When the oxygen–sulfur complex (O_P–S_P) in zinc-blende GaP in F-43m, #216 (q = +1, S = 1/2, approximate Cs symmetry) is calculated with DD-PBE0 on HSE06 geometries (remark: this charge is never the stable one), the total gallium spin population is 0.56 electrons, the total oxygen spin population is 0.10 electrons, the total phosphorus spin population is 0.29 electrons and the total sulfur spin population is 0.06 electrons. We ran HSE06 on the manganese–vacancy complex (Mn_Ga–Va_N) in α-GaN (-1 charge state, S = 2, near-C1 symmetry) (remark: may be spin-contaminated) and found that its total gallium spin population is -0.30 electrons, its total manganese spin population is 4.29 electrons and its total nitrogen spin population is 0.00 electrons. We ran HSE06 on a vacancy of O next to a vacancy of O in InGaZnO4 in P2/m (Ga and Zn ordered in rows, charge +1, spin 1/2, on the O site with 3 In and 1 Zn at a mean 2.12 Å and the O site with 3 In and 1 Zn at a mean 2.12 Å, about C2h symmetry) (remark: this charge is never the stable one) and found that its total gallium spin population is 0.02 electrons, its total indium spin population is 0.45 electrons, its total oxygen spin population is 0.38 electrons and its total zinc spin population is 0.15 electrons. When Ge on Ga's site next to Mg on Ga's site in β-Ga2O3 in C2/m (charge +1, spin 1/2, on the Ga site with 4 O at a mean 1.84 Å and the Ga site with 6 O at a mean 2.00 Å, about C1 symmetry) is calculated with HSE06, the total gallium spin population is -0.02 electrons, the total germanium spin population is 0.00 electrons, the total magnesium spin population is 0.00 electrons and the total oxygen spin population is 1.03 electrons. We ran r2SCAN on HSE06 geometries on the gallium–vacancy complex (Ga_Mg–Va_Mg) in rock-salt MgO (q = 0, S = 1/2, approximate Cs symmetry) (remark: HSE06, which gave the structure, may spread the hole too far) and found that its total gallium spin population is 0.00 electrons, its total magnesium spin population is -0.02 electrons and its total oxygen spin population is 1.02 electrons. We ran HSE06 on the gallium–nitrogen complex (Ga_Zr–N_O) in monoclinic ZrO2 in P2_1/c, #14 (charge state +3, total spin 1/2, O site with CN = 3 (avg. O–Zr 2.09 Å), point group ≈ C1) and found that its total gallium spin population is 0.02 electrons, its total nitrogen spin population is 0.54 electrons, its total oxygen spin population is 0.41 electrons and its total zirconium spin population is 0.04 electrons.